Simulation summary

## Hf2SnV2Se10 (space group P-3m1)
LDA results
total magnetic moment per atom: 0.15 μ_B/atom

## MnPd2Pt9 (space group P4/mmm), on the lattice of MnCo2Pt9
AM05 results
remark: doubtful
total magnetic moment per atom: 0.35 μ_B/atom

## NpF$_3$ (neptunium(III) fluoride) (space group P6$_3$/mmc, hexagonal)
r2SCAN results
total magnetic moment per atom: 1.00 μ_B/atom

## Ba$_2$MnIn$_2$O$_6$ (space group R$\bar{3}$m, rhombohedral)
r²SCAN+rVV10 results
total magnetic moment per atom: 0.27 μ_B/atom

## MnPt$_3$Se$_8$ (space group C2/m, monoclinic)
HSE06 results
total magnetic moment per atom: 0.26 μ_B/atom

## Y$_2$Co$_5$As$_2$ (space group P4/mmm, tetragonal)
LDA results
total magnetic moment per atom: 0.06 μ_B/atom

## CoSnO$_3$ (cobalt metastannate) (space group R$\bar{3}$, rhombohedral), uniaxially strained by -3% along [0001]
LDA+SOC results
total magnetic moment per atom: 0.60 μ_B/atom

## MnGeF4 (space group C2/c)
PBEsol results
total magnetic moment per atom: 0.83 μ_B/atom

## V$_2$CrS$_4$Se$_2$ (space group P3m1, trigonal), (0001) plane strained biaxially by +1.5%
r²SCAN+rVV10 results
total magnetic moment per atom: 0.43 μ_B/atom

## BaCdMnO$_4$ (space group Fmm2, orthorhombic)
HLE16 results
total magnetic moment per atom: 0.00 μ_B/atom

## Co$_5$Mo$_3$ (space group P4/mmm, tetragonal)
r²SCAN+rVV10 results
total magnetic moment per atom: 0.57 μ_B/atom

## BaMnSb$_2$ (space group P4/nmm, tetragonal)
B3PW91 results
total magnetic moment per atom: 0.00 μ_B/atom